LDA run on Ca5Nb35C39 (P4/m), interstitial H finished: binding energy for single-H insertion = 1.69 eV, partial atomic volume of a single added H atom = 1.2 Å^3, net cell magnetic moment change ΔM for one added H atom = 0.87 μ_B
r2SCAN run on Pd2CuHg2 (I4/mmm), (001) surface finished: E_vac − E_F = 4.07 eV
r2SCAN+U run on Gd7Cu16MnO32 (P2, #3) finished: shear elastic modulus = 66 GPa, elastic modulus = 175 GPa
r2SCAN+rVV10 run on Th2CAs (P63/mmc, #194), (10-13) surface finished: surface formation energy = 1.35 J/m²